Crystal  Space group  System  Theory  Remark  Result
LaMnGe  Pmmn, No. 59  up-up-down-down antiferromagnetic order  AM05  -  volume per atom 21 A^3/atom
delafossite CuAlO2  R-3m, No. 166  -  TASK  -  calculated minimum direct band gap 3.261 eV
Zr2TiCN2  P3m1, No. 156  -  PET-OMAD-S (machine-learned potential)  -  C44 182.5 GPa; Poisson's ratio (Voigt–Reuss–Hill average) 0.231; longitudinal sound speed in the polycrystalline material 8.152 km s⁻¹; polycrystalline shear wave velocity 4.821 km s⁻¹; θD from elastic constants 709.8 K
Hf5Al2N3  R-3m, No. 166  -  PET-MAD-S 1.6 (machine-learned potential)  without LO-TO splitting  highest Γ-point phonon frequency 546 cm⁻¹
AlTaN2O  P4mm, No. 99  under 10 GPa  DFT-PBEsol  -  CBM effective mass 0.47 m_e
Sc2BiSe  R3m, No. 160  -  PET-MAD-S 1.6 (machine-learned potential)  -  volume per atom 24 A^3/atom
Ge5C7  Cm, No. 8  -1.2% biaxial strain parallel to (001)  DFT-r2SCAN  doubtful  strain energy per atom 3.623 meV per atom
Ru3AlCo3  R3m, No. 160  -  PET-OMat-S (machine-learned potential)  not the ground state; without LO-TO splitting  highest Γ-point phonon frequency 351 cm⁻¹